Relaxed structures from a DFT study of Bi at the coincidence interface of Cu(111) with Ta-terminated rock-salt TaN(111)

They can include metastable forms and reference structures, such as a clean host or a free molecule. Learned potentials proposed many of the starting structures, and made any amorphous part.

A periodic cell (BiCu90N27Ta36), relaxed in r2SCAN with the first 31 atoms held:
154
Lattice="8.849 2.1896 0 -6.3207 6.5687 0 -0.1344 -0.0832 24.7872" pbc="T T T"
N 7.215 2.768 20.003
N 2.068 4.055 20.027
N 5.17 4.877 20.002
N -0.067 6.263 20.035
N 3.069 7.155 19.972
N 1.239 1.227 20.11
N 4.241 1.917 20.127
N -2.952 5.534 20.111
N -0.879 3.367 20.163
Ta 1.726 5.855 21.244
Ta 2.958 0.715 21.276
Ta 5.993 1.456 21.348
Ta 3.802 3.659 21.331
Ta 0.859 2.966 21.392
Ta -4.254 4.325 21.374
Ta -1.238 5.134 21.383
Ta -6.3 6.526 21.372
Ta -2.135 2.138 21.494
Cu 2.815 2.217 23.488
Cu 1.881 4.418 23.471
Cu -4.516 6.466 23.514
Cu 0.386 6.465 23.469
Cu 2.893 6.743 23.49
Cu -1.986 6.762 23.5
Cu 0.352 1.827 23.629
Cu 7.64 2.165 23.6
Cu 5.226 2.514 23.591
Cu -0.539 4.129 23.614
Cu -2.955 4.54 23.603
Cu 4.375 4.782 23.573
Cu -2.065 2.259 23.967
Cu 3.155 3.794 0.796
Cu -0.693 5.923 0.806
Cu 1.839 5.963 0.787
Cu 3.057 8.191 0.806
Cu 1.861 1.554 0.876
Cu 4.331 1.593 0.868
Cu 0.663 3.705 0.892
Cu -3.195 6.003 0.874
Cu 4.389 6.071 0.862
Cu 0.47 8.121 0.883
Cu -0.69 1.537 1.025
Cu -1.911 3.821 1.019
Cu 5.589 3.8 1.004
Cu 1.863 3.041 2.931
Cu 0.568 5.242 2.882
Cu 3.097 5.241 2.872
Cu -4.507 5.263 2.919
Cu -0.724 7.41 2.944
Cu 1.821 7.423 2.884
Cu 0.587 0.848 2.97
Cu 3.09 0.86 2.968
Cu 4.341 3.033 2.964
Cu 6.872 3.026 2.992
Cu -0.671 3.056 2.981
Cu -1.973 5.274 2.968
Cu 5.612 5.264 2.974
Cu 1.825 4.516 4.949
Cu -1.965 2.323 4.994
Cu 0.571 2.314 4.995
Cu 3.088 2.31 5.03
Cu 5.605 2.303 5.026
Cu 8.147 2.291 5
Cu -3.262 4.529 4.997
Cu -0.717 4.539 4.972
Cu 4.347 4.514 4.974
Cu -4.509 6.678 5.027
Cu 0.551 6.691 4.976
Cu 3.068 6.69 4.963
Cu -1.99 6.708 5.054
Cu 1.813 1.531 7.044
Cu -0.705 1.556 7.014
Cu -2.008 3.822 6.986
Cu 0.516 3.819 6.958
Cu 3.101 3.812 7.009
Cu 5.605 3.795 7.022
Cu 4.304 5.985 7.037
Cu 4.349 1.595 7.148
Cu -3.259 5.969 7.135
Cu -0.72 6 7.081
Cu 1.804 5.97 7.057
Cu 0.552 8.121 7.054
Cu 3.072 8.122 7.101
Cu 6.843 3.006 9.001
Cu -0.84 3.063 8.952
Cu 5.564 5.321 9.016
Cu 0.464 0.687 9.218
Cu 4.401 3.154 9.15
Cu -1.915 5.277 9.151
Cu 0.495 5.361 9.178
Cu 3.097 5.369 9.214
Cu 1.773 7.4 9.194
Cu 3.142 0.781 9.275
Bi 1.73 3.045 9.295
Cu -4.473 5.228 9.252
Cu -0.707 7.502 9.281
Cu -2.018 2.275 10.84
Cu 7.658 2.165 11.289
Cu 5.302 2.601 11.331
Cu -0.41 4.165 11.271
Cu -2.804 4.565 11.272
Cu 4.475 4.914 11.324
Cu 0.332 1.837 11.417
Cu -4.375 6.535 11.386
Cu 0.477 6.486 11.426
Cu -1.878 6.824 11.394
Cu 2.979 6.869 11.402
Cu 2.904 2.277 11.509
Cu 2.047 4.569 11.528
Ta -1.921 2.344 13.318
Ta 0.209 0.134 13.49
Ta -4.073 4.541 13.493
Ta -1.128 5.251 13.524
Ta 3.115 0.847 13.606
Ta 6.006 1.514 13.557
Ta 1.029 3.059 13.572
Ta 3.918 3.703 13.571
Ta 1.825 5.959 13.72
N 5.713 3.341 14.666
N -0.328 1.817 14.768
N -2.389 3.956 14.761
N 3.656 5.483 14.769
N -4.493 6.185 14.837
N 1.447 7.807 14.759
N 0.41 4.618 14.926
N 2.627 2.477 14.968
N -1.603 6.875 14.962
Ta 2.263 4.322 16.005
Ta 0.218 6.465 16.008
Ta 1.249 1.197 16.21
Ta 4.472 2.171 16.168
Ta 7.248 2.813 16.157
Ta -0.87 3.36 16.213
Ta 5.231 4.919 16.155
Ta -2.938 5.547 16.21
Ta 3.063 7.143 16.157
N 3.116 0.86 17.194
N 1.025 3.049 17.275
N -1.098 5.261 17.275
N 3.76 3.783 17.464
N 1.74 5.868 17.507
N -0.279 7.964 17.474
N -0.028 -0.035 17.606
N -4.229 4.329 17.598
N -2.112 2.158 17.685
Ta -0.272 1.837 18.717
Ta 2.55 2.351 18.708
Ta 5.41 3.077 18.71
Ta -2.368 4.01 18.714
Ta 0.356 4.535 18.71
Ta -4.469 6.221 18.669
Ta -1.75 6.801 18.712
Ta 3.379 5.324 18.899
Ta 1.25 7.528 18.903

A periodic cell (BiCu90N27Ta36), relaxed in r2SCAN with the first 31 atoms held:
154
Lattice="8.849 2.1896 0 -6.3207 6.5687 0 -0.1344 -0.0832 24.7872" pbc="T T T"
N 7.215 2.768 20.003
N 2.068 4.055 20.027
N 5.17 4.877 20.002
N -0.067 6.263 20.035
N 3.069 7.155 19.972
N 1.239 1.227 20.11
N 4.241 1.917 20.127
N -2.952 5.534 20.111
N -0.879 3.367 20.163
Ta 1.726 5.855 21.244
Ta 2.958 0.715 21.276
Ta 5.993 1.456 21.348
Ta 3.802 3.659 21.331
Ta 0.859 2.966 21.392
Ta -4.254 4.325 21.374
Ta -1.238 5.134 21.383
Ta -6.3 6.526 21.372
Ta -2.135 2.138 21.494
Cu 2.815 2.217 23.488
Cu 1.881 4.418 23.471
Cu -4.516 6.466 23.514
Cu 0.386 6.465 23.469
Cu 2.893 6.743 23.49
Cu -1.986 6.762 23.5
Cu 0.352 1.827 23.629
Cu 7.64 2.165 23.6
Cu 5.226 2.514 23.591
Cu -0.539 4.129 23.614
Cu -2.955 4.54 23.603
Cu 4.375 4.782 23.573
Cu -2.065 2.259 23.967
Cu 3.17 3.799 0.797
Cu -0.677 5.921 0.804
Cu -5.771 6.002 0.807
Cu 1.854 5.964 0.787
Cu 1.88 1.56 0.874
Cu 4.348 1.598 0.866
Cu 0.677 3.706 0.89
Cu -3.177 6.006 0.877
Cu 4.407 6.074 0.87
Cu 0.489 8.12 0.878
Cu -0.67 1.539 1.019
Cu -1.896 3.82 1.024
Cu 5.604 3.804 1.006
Cu 1.892 3.054 2.933
Cu 0.595 5.239 2.884
Cu -4.466 5.272 2.938
Cu 3.121 5.252 2.881
Cu -0.692 7.411 2.925
Cu 1.858 7.427 2.876
Cu 0.63 0.859 2.963
Cu 3.128 0.872 2.968
Cu -0.643 3.049 2.982
Cu 4.367 3.046 2.964
Cu 6.903 3.028 2.977
Cu -1.94 5.272 2.975
Cu 5.635 5.265 2.989
Cu 0.601 6.694 4.949
Cu -1.933 2.314 4.995
Cu 0.628 2.333 5.002
Cu 3.117 2.339 5.032
Cu 5.641 2.313 4.989
Cu 8.214 2.313 4.962
Cu -3.206 4.527 5.027
Cu -0.663 4.51 4.983
Cu 1.863 4.53 4.972
Cu 4.363 4.523 5.001
Cu -4.443 6.712 5.048
Cu -1.938 6.707 5.032
Cu 3.122 6.709 4.972
Cu -0.615 1.594 6.983
Cu 4.344 1.625 7.049
Cu -1.923 3.774 7.027
Cu 0.629 3.806 7.042
Cu 5.617 3.794 7.013
Cu -0.648 5.939 7.011
Cu 0.648 8.172 6.953
Cu 1.87 1.607 7.135
Cu 3.097 3.807 7.108
Cu -5.693 5.964 7.081
Cu -3.193 5.968 7.144
Cu 1.869 5.983 7.058
Cu 4.358 5.991 7.057
Cu 6.99 3.144 8.941
Cu -0.583 3.037 9.014
Cu 5.625 5.282 9.014
Cu -1.869 5.14 9.143
Cu 0.595 0.791 9.159
Cu 4.283 3.211 9.225
Cu 0.698 5.162 9.207
Cu 3.119 5.29 9.201
Cu 1.99 7.421 9.177
Cu 3.023 0.849 9.275
Cu 1.83 3.029 9.254
Cu -4.401 5.196 9.273
Bi -0.633 7.506 9.302
Cu -1.956 2.335 10.84
Cu 0.426 1.909 11.294
Cu 7.686 2.219 11.288
Cu -0.38 4.181 11.284
Cu -2.785 4.594 11.309
Cu 4.475 4.975 11.31
Cu 2.896 2.292 11.396
Cu 5.303 2.738 11.448
Cu 2.045 4.506 11.399
Cu -4.392 6.532 11.38
Cu 2.957 6.864 11.424
Cu 0.509 6.457 11.538
Cu -1.903 6.85 11.512
Ta -1.967 2.338 13.321
Ta 0.193 0.154 13.472
Ta 1.007 3.06 13.536
Ta -4.101 4.539 13.507
Ta 3.074 0.87 13.604
Ta 5.984 1.514 13.595
Ta 3.886 3.711 13.55
Ta -1.152 5.248 13.55
Ta 1.821 5.933 13.72
N 5.68 3.347 14.682
N 1.45 7.795 14.736
N -0.348 1.825 14.757
N -2.41 3.954 14.765
N 3.645 5.474 14.793
N -4.516 6.195 14.832
N 0.391 4.613 14.922
N 2.609 2.495 14.965
N -1.634 6.877 14.965
Ta 2.232 4.324 15.999
Ta 0.204 6.472 16.013
Ta 1.224 1.202 16.2
Ta 4.465 2.159 16.177
Ta 7.247 2.799 16.157
Ta -0.882 3.36 16.21
Ta 5.236 4.923 16.162
Ta -2.953 5.557 16.211
Ta 3.049 7.155 16.154
N 3.092 0.866 17.192
N 1.013 3.048 17.28
N -1.109 5.263 17.271
N 3.751 3.788 17.444
N 1.732 5.873 17.506
N -0.284 7.962 17.488
N -0.028 -0.034 17.613
N -4.237 4.331 17.594
N -2.109 2.148 17.684
Ta -0.274 1.839 18.72
Ta 2.552 2.356 18.707
Ta 5.395 3.085 18.705
Ta -2.374 4.005 18.713
Ta 0.349 4.537 18.709
Ta -4.468 6.217 18.671
Ta -1.76 6.802 18.709
Ta 3.378 5.321 18.89
Ta 1.25 7.529 18.913

A periodic cell (BiCu90N27Ta36), relaxed in r2SCAN with the first 31 atoms held:
154
Lattice="8.849 2.1896 0 -6.3207 6.5687 0 -0.1344 -0.0832 24.7872" pbc="T T T"
N 7.215 2.768 20.003
N 2.068 4.055 20.027
N 5.17 4.877 20.002
N -0.067 6.263 20.035
N 3.069 7.155 19.972
N 1.239 1.227 20.11
N 4.241 1.917 20.127
N -2.952 5.534 20.111
N -0.879 3.367 20.163
Ta 1.726 5.855 21.244
Ta 2.958 0.715 21.276
Ta 5.993 1.456 21.348
Ta 3.802 3.659 21.331
Ta 0.859 2.966 21.392
Ta -4.254 4.325 21.374
Ta -1.238 5.134 21.383
Ta -6.3 6.526 21.372
Ta -2.135 2.138 21.494
Cu 2.815 2.217 23.488
Cu 1.881 4.418 23.471
Cu -4.516 6.466 23.514
Cu 0.386 6.465 23.469
Cu 2.893 6.743 23.49
Cu -1.986 6.762 23.5
Cu 0.352 1.827 23.629
Cu 7.64 2.165 23.6
Cu 5.226 2.514 23.591
Cu -0.539 4.129 23.614
Cu -2.955 4.54 23.603
Cu 4.375 4.782 23.573
Cu -2.065 2.259 23.967
Cu 3.164 3.789 0.798
Cu -0.683 5.913 0.806
Cu 1.847 5.957 0.792
Cu 3.068 8.186 0.808
Cu 1.872 1.551 0.875
Cu 4.343 1.587 0.865
Cu 0.672 3.7 0.895
Cu -3.185 5.995 0.875
Cu 4.396 6.064 0.867
Cu 0.484 8.112 0.881
Cu -0.678 1.533 1.02
Cu -1.904 3.813 1.022
Cu 5.598 3.792 1.002
Cu 1.879 3.037 2.939
Cu 0.584 5.229 2.894
Cu 3.108 5.231 2.883
Cu -4.487 5.254 2.926
Cu -0.699 7.394 2.933
Cu 1.845 7.416 2.888
Cu 0.609 0.846 2.967
Cu 3.114 0.852 2.959
Cu -0.658 3.046 2.983
Cu 4.359 3.024 2.961
Cu 6.894 3.016 2.979
Cu 5.622 5.246 2.975
Cu -1.952 5.256 2.972
Cu -1.948 2.305 4.99
Cu 0.586 2.321 5
Cu 3.11 2.305 5.026
Cu 5.647 2.291 4.994
Cu 8.182 2.289 4.992
Cu -3.231 4.49 4.994
Cu -0.68 4.516 5.002
Cu 1.844 4.503 4.98
Cu 4.35 4.489 4.992
Cu -4.475 6.682 5.021
Cu -1.947 6.686 5.026
Cu 0.588 6.679 4.977
Cu 3.101 6.678 4.974
Cu -0.688 1.554 7.013
Cu 1.786 1.601 7.037
Cu 4.428 1.607 7.04
Cu -1.94 3.768 7.015
Cu 5.617 3.774 7.008
Cu -3.214 5.887 7.036
Cu 0.601 8.112 7.049
Cu 0.589 3.794 7.058
Cu 3.075 3.775 7.092
Cu -5.739 5.921 7.088
Cu 4.333 5.948 7.054
Cu -0.659 5.972 7.087
Cu 1.843 5.951 7.07
Cu -0.645 2.989 9.005
Cu 6.832 3.004 8.993
Cu 5.636 5.282 9.008
Cu 0.417 0.747 9.174
Cu 4.367 3.213 9.171
Cu -1.794 5.136 9.157
Cu 0.615 5.244 9.196
Cu 3.069 5.244 9.202
Cu 1.838 7.366 9.192
Bi 3.106 0.847 9.265
Cu 1.741 3.126 9.293
Cu -4.515 5.094 9.291
Cu -0.56 7.443 9.294
Cu -1.967 2.282 10.842
Cu -0.396 4.193 11.248
Cu 0.415 1.92 11.319
Cu 7.72 2.191 11.258
Cu 5.346 2.614 11.331
Cu -2.796 4.545 11.298
Cu 4.476 4.895 11.291
Cu 2.008 4.532 11.415
Cu 0.504 6.51 11.421
Cu 2.973 6.822 11.418
Cu 2.899 2.347 11.494
Cu -4.418 6.502 11.476
Cu -1.838 6.812 11.496
Ta -1.942 2.353 13.325
Ta 0.188 0.16 13.492
Ta 1.016 3.068 13.542
Ta -4.087 4.541 13.499
Ta -1.135 5.244 13.539
Ta 3.098 0.867 13.631
Ta 5.994 1.516 13.554
Ta 3.914 3.718 13.557
Ta 1.816 5.946 13.711
N 5.703 3.342 14.67
N 1.442 7.802 14.741
N -0.337 1.833 14.77
N -2.403 3.96 14.773
N 3.647 5.483 14.782
N -4.506 6.189 14.833
N 0.403 4.62 14.931
N 2.616 2.495 14.965
N -1.611 6.88 14.964
Ta 2.249 4.323 15.998
Ta 0.211 6.478 16.011
Ta 1.236 1.199 16.207
Ta 4.47 2.172 16.171
Ta 7.247 2.806 16.156
Ta -0.877 3.364 16.218
Ta 5.23 4.915 16.16
Ta -2.946 5.559 16.217
Ta 3.054 7.154 16.153
N 3.105 0.869 17.194
N 1.02 3.049 17.279
N -1.103 5.266 17.274
N 3.752 3.785 17.456
N 1.734 5.871 17.503
N -0.285 7.968 17.485
N -0.03 -0.034 17.611
N -4.233 4.329 17.593
N -2.11 2.153 17.683
Ta -0.274 1.838 18.719
Ta 2.551 2.355 18.71
Ta 5.401 3.086 18.711
Ta -2.369 4.008 18.712
Ta 0.353 4.539 18.71
Ta -4.47 6.218 18.668
Ta -1.756 6.801 18.712
Ta 3.377 5.324 18.893
Ta 1.251 7.527 18.91

A periodic cell (BiCu90N27Ta36), relaxed in r2SCAN with the first 31 atoms held:
154
Lattice="8.849 2.1896 0 -6.3207 6.5687 0 -0.1344 -0.0832 24.7872" pbc="T T T"
N 7.215 2.768 20.003
N 2.068 4.055 20.027
N 5.17 4.877 20.002
N -0.067 6.263 20.035
N 3.069 7.155 19.972
N 1.239 1.227 20.11
N 4.241 1.917 20.127
N -2.952 5.534 20.111
N -0.879 3.367 20.163
Ta 1.726 5.855 21.244
Ta 2.958 0.715 21.276
Ta 5.993 1.456 21.348
Ta 3.802 3.659 21.331
Ta 0.859 2.966 21.392
Ta -4.254 4.325 21.374
Ta -1.238 5.134 21.383
Ta -6.3 6.526 21.372
Ta -2.135 2.138 21.494
Cu 2.815 2.217 23.488
Cu 1.881 4.418 23.471
Cu -4.516 6.466 23.514
Cu 0.386 6.465 23.469
Cu 2.893 6.743 23.49
Cu -1.986 6.762 23.5
Cu 0.352 1.827 23.629
Cu 7.64 2.165 23.6
Cu 5.226 2.514 23.591
Cu -0.539 4.129 23.614
Cu -2.955 4.54 23.603
Cu 4.375 4.782 23.573
Cu -2.065 2.259 23.967
Cu 3.162 3.775 0.796
Cu -0.681 5.9 0.805
Cu 1.847 5.946 0.786
Cu 3.069 8.175 0.807
Cu 1.875 1.536 0.878
Cu 4.343 1.575 0.865
Cu 0.672 3.683 0.897
Cu -3.18 5.984 0.876
Cu 4.398 6.053 0.865
Cu 0.482 8.102 0.876
Cu -0.679 1.52 1.024
Cu -1.9 3.8 1.027
Cu 5.597 3.781 0.999
Cu -4.481 5.235 2.919
Cu 0.592 5.204 2.892
Cu 3.108 5.21 2.87
Cu -0.695 7.371 2.926
Cu 1.842 7.398 2.877
Cu 0.611 0.823 2.971
Cu 3.118 0.825 2.969
Cu -0.654 3.021 2.997
Cu 1.879 3.006 2.951
Cu 4.355 2.995 2.955
Cu 6.884 2.998 2.978
Cu -1.942 5.234 2.977
Cu 5.622 5.228 2.973
Cu 3.1 6.654 4.944
Cu 5.629 2.243 4.996
Cu -1.955 2.281 4.995
Cu 0.598 2.277 5.033
Cu 8.162 2.272 4.976
Cu 4.349 4.444 4.961
Cu -3.216 4.48 4.99
Cu -0.663 4.483 5.01
Cu 1.853 4.464 4.979
Cu 0.594 6.644 4.97
Cu -4.469 6.659 5.027
Cu -1.927 6.657 5.032
Cu 3.113 2.255 5.053
Cu -0.701 1.53 7.027
Cu 5.606 3.684 6.979
Cu -1.932 3.751 7.018
Cu -3.166 5.944 7.046
Cu 4.349 5.87 6.951
Cu 0.581 8.068 7.036
Cu 3.068 8.11 7.009
Cu 1.834 1.537 7.147
Cu 4.378 1.523 7.139
Cu 0.607 3.747 7.062
Cu 3.081 3.707 7.083
Cu -0.653 5.931 7.105
Cu 1.846 5.908 7.058
Cu 5.66 5.069 8.949
Cu 6.833 2.925 9.009
Cu -0.653 2.991 9.01
Cu 0.45 0.801 9.155
Cu 4.301 3.027 9.159
Cu 3.027 5.074 9.182
Cu -1.766 5.203 9.214
Cu 0.618 5.17 9.195
Cu 1.714 7.329 9.209
Cu 3.135 0.901 9.276
Cu 1.76 2.968 9.275
Bi -4.441 5.111 9.302
Cu -0.7 7.412 9.258
Cu -1.939 2.261 10.841
Cu 0.438 1.88 11.321
Cu 7.687 2.183 11.299
Cu 5.322 2.619 11.307
Cu -0.329 4.149 11.274
Cu 4.51 4.921 11.32
Cu 2.906 2.304 11.386
Cu -2.673 4.537 11.425
Cu 2.05 4.521 11.422
Cu 0.458 6.486 11.404
Cu -1.884 6.853 11.399
Cu -4.364 6.544 11.494
Cu 2.909 6.847 11.541
Ta -1.949 2.365 13.32
Ta 0.191 0.167 13.509
Ta 5.991 1.53 13.545
Ta 1.012 3.07 13.543
Ta 3.9 3.711 13.53
Ta -4.097 4.548 13.548
Ta -1.134 5.266 13.537
Ta 3.11 0.887 13.6
Ta 1.791 5.939 13.723
N 5.687 3.347 14.665
N 1.431 7.806 14.743
N -0.347 1.841 14.771
N -2.394 3.964 14.774
N 3.633 5.467 14.782
N -4.5 6.218 14.838
N 0.394 4.617 14.93
N 2.623 2.502 14.961
N -1.613 6.891 14.963
Ta 2.241 4.325 15.998
Ta 0.21 6.476 16.015
Ta 1.234 1.209 16.208
Ta 4.473 2.17 16.173
Ta 7.237 2.808 16.154
Ta -0.88 3.37 16.222
Ta 5.23 4.915 16.159
Ta -2.952 5.562 16.213
Ta 3.052 7.155 16.15
N 3.102 0.871 17.194
N 1.019 3.053 17.283
N -1.109 5.272 17.276
N 3.751 3.788 17.454
N 1.737 5.875 17.507
N -0.283 7.967 17.488
N -0.031 -0.034 17.604
N -4.236 4.331 17.59
N -2.11 2.153 17.685
Ta -0.271 1.837 18.716
Ta 2.553 2.358 18.71
Ta 5.4 3.087 18.71
Ta -2.372 4.008 18.711
Ta 0.351 4.54 18.71
Ta -4.471 6.219 18.667
Ta -1.758 6.806 18.714
Ta 3.378 5.324 18.895
Ta 1.25 7.531 18.913

A periodic cell (BiCu90N27Ta36), relaxed in r2SCAN with the first 31 atoms held:
154
Lattice="8.849 2.1896 0 -6.3207 6.5687 0 -0.1344 -0.0832 24.7872" pbc="T T T"
N 7.215 2.768 20.003
N 2.068 4.055 20.027
N 5.17 4.877 20.002
N -0.067 6.263 20.035
N 3.069 7.155 19.972
N 1.239 1.227 20.11
N 4.241 1.917 20.127
N -2.952 5.534 20.111
N -0.879 3.367 20.163
Ta 1.726 5.855 21.244
Ta 2.958 0.715 21.276
Ta 5.993 1.456 21.348
Ta 3.802 3.659 21.331
Ta 0.859 2.966 21.392
Ta -4.254 4.325 21.374
Ta -1.238 5.134 21.383
Ta -6.3 6.526 21.372
Ta -2.135 2.138 21.494
Cu 2.815 2.217 23.488
Cu 1.881 4.418 23.471
Cu -4.516 6.466 23.514
Cu 0.386 6.465 23.469
Cu 2.893 6.743 23.49
Cu -1.986 6.762 23.5
Cu 0.352 1.827 23.629
Cu 7.64 2.165 23.6
Cu 5.226 2.514 23.591
Cu -0.539 4.129 23.614
Cu -2.955 4.54 23.603
Cu 4.375 4.782 23.573
Cu -2.065 2.259 23.967
Cu 3.162 3.8 0.795
Cu -0.686 5.926 0.805
Cu -5.781 6.007 0.814
Cu 1.846 5.971 0.788
Cu 1.869 1.561 0.879
Cu 4.337 1.597 0.864
Cu 0.672 3.712 0.892
Cu -3.186 6.007 0.877
Cu 4.399 6.079 0.863
Cu 0.478 8.125 0.88
Cu -0.677 1.543 1.027
Cu -1.899 3.822 1.02
Cu 5.596 3.804 1.002
Cu 1.877 3.055 2.936
Cu -4.49 5.273 2.935
Cu 0.58 5.251 2.883
Cu 3.108 5.258 2.869
Cu -0.713 7.415 2.93
Cu 1.834 7.438 2.886
Cu 0.607 0.864 2.987
Cu 3.105 0.866 2.97
Cu 4.35 3.044 2.953
Cu 6.886 3.031 2.982
Cu -0.649 3.062 2.986
Cu -1.955 5.271 2.97
Cu 5.625 5.269 2.972
Cu 1.83 4.543 4.949
Cu -1.934 2.335 4.977
Cu 0.608 2.342 5.026
Cu 3.101 2.319 5.025
Cu 5.618 2.313 4.994
Cu 8.17 2.318 5.002
Cu -3.237 4.53 5.008
Cu -0.679 4.537 4.993
Cu 4.349 4.528 4.965
Cu -1.966 6.69 5.034
Cu 0.565 6.711 4.967
Cu 3.083 6.716 4.97
Cu -4.481 6.708 5.066
Cu 4.363 1.54 7.049
Cu -0.656 1.6 7.014
Cu -1.951 3.826 6.999
Cu 3.031 3.835 6.979
Cu 5.654 3.831 6.958
Cu 4.312 6.008 7.032
Cu 0.572 8.151 7.034
Cu 0.584 3.824 7.057
Cu -5.755 5.967 7.108
Cu -0.678 5.992 7.085
Cu 1.813 6.003 7.061
Cu 1.834 1.605 7.154
Cu -3.238 5.965 7.152
Cu 6.959 3.041 8.981
Cu -0.725 3.074 8.99
Cu 5.633 5.445 9.007
Cu 0.543 0.793 9.186
Bi 4.26 3.137 9.227
Cu -1.865 5.309 9.164
Cu 0.587 5.264 9.195
Cu 3.009 5.41 9.213
Cu 1.801 7.452 9.195
Cu 3.035 0.776 9.281
Cu 1.609 3.042 9.32
Cu -4.5 5.244 9.266
Cu -0.621 7.418 9.259
Cu -2.017 2.331 10.836
Cu -0.39 4.194 11.245
Cu 0.348 1.904 11.321
Cu 7.649 2.211 11.284
Cu -2.784 4.628 11.285
Cu 2.005 4.55 11.422
Cu 4.471 5.014 11.408
Cu -4.405 6.546 11.387
Cu 0.465 6.518 11.426
Cu -1.885 6.879 11.39
Cu 2.938 6.89 11.411
Cu 2.792 2.287 11.465
Cu 5.303 2.664 11.528
Ta -1.936 2.333 13.317
Ta 0.202 0.154 13.473
Ta 1.013 3.062 13.536
Ta -4.083 4.558 13.5
Ta -1.131 5.25 13.523
Ta 3.112 0.859 13.588
Ta 6.019 1.501 13.62
Ta 3.896 3.701 13.597
Ta 1.824 5.944 13.697
N 5.705 3.353 14.682
N -0.328 1.825 14.762
N -2.393 3.959 14.752
N 3.648 5.493 14.768
N -4.501 6.207 14.824
N 1.482 7.795 14.762
N 0.402 4.613 14.921
N 2.607 2.475 14.963
N -1.624 6.864 14.964
Ta 2.254 4.321 15.994
Ta 0.207 6.467 16.002
Ta 1.244 1.201 16.209
Ta 4.464 2.163 16.169
Ta 7.254 2.813 16.159
Ta -0.876 3.36 16.207
Ta 5.234 4.933 16.16
Ta -2.949 5.549 16.203
Ta 3.078 7.148 16.155
N 3.11 0.86 17.195
N 1.02 3.054 17.274
N -1.104 5.262 17.27
N 3.756 3.785 17.452
N 1.74 5.873 17.495
N -0.28 7.964 17.473
N -0.029 -0.039 17.606
N -4.228 4.329 17.611
N -2.114 2.154 17.684
Ta -0.272 1.836 18.716
Ta 2.549 2.355 18.707
Ta 5.401 3.079 18.707
Ta -2.366 4.01 18.716
Ta 0.354 4.535 18.709
Ta -4.47 6.221 18.67
Ta -1.751 6.801 18.711
Ta 3.378 5.322 18.894
Ta 1.249 7.529 18.905
